formula	space group	case	functional	remark	result
α-cristobalite SiO₂(101) terminated by 4.9 non-geminal single silanol groups per nm²	-	reaction O-Hf(NEtMe)3* + OH → O-Hf(NEtMe)2(OH)* + NEtMe (ligand's substitution by a radical; following O-H* + Hf(NEtMe)4 → O-Hf(NEtMe)3* + HNEtMe; the grafted Hf is bonded to one O and one OH of the surface), in-plane supercell area 1.63 nm²	r²SCAN+rVV10	not checked against measurements	E(separated products) − E(separated reactants) -1.75 eV
aluminum and gallium co-doped monoclinic Hf₀.₅Zr₀.₅O₂ (P21/c) on 6.25% and 6.25% of cation sites respectively, with 3.12% of O sites vacant for charge compensation	-	zero stress, one Hf₁₄Zr₁₄Al₂Ga₂O₆₂ special quasirandom structure (SQS)	r²SCAN+rVV10	-	unit-cell angle β 99.1 °; volume/cation 34.09 Å³
4H-SiC	P63mc	interstitial H next to interstitial H, in its lowest form at each charge	HSE06	the pair may not be bound; not checked against measurements	min eig(P_ij), elastic dipole tensor, q = -2, E_F − E_VBM = 0 (positive for expansion) 3.6 eV; P_2 (principal elastic dipole components ordered P_1 ≤ P_2 ≤ P_3, positive = expansive), q = -2, E_F = E_VBM 4.6 eV; largest principal value of the elastic dipole tensor in charge state -2 with the Fermi level at the VBM (positive for lattice expansion) 15.8 eV
a-Al₂O₃ with OH coverage of 7.2 nm⁻²	-	surface O atom (bonded to H and 2 Al; donating an H bond to O; 2.5 Å below the adsorbate-free surface's top heavy atom) beside intact adsorbed WF6, 0.90 nm⁻² coverage	r²SCAN+rVV10	one small patch, and a learned potential made the glass; the surface is metastable, as it has a lower form; a bond of the surface opens	bonded O–H distance 1.01 Å; shortest O–Al bond length 1.79 Å; largest bonded O–Al distance 1.80 Å; H···O distance of the donated hydrogen bond 1.64 Å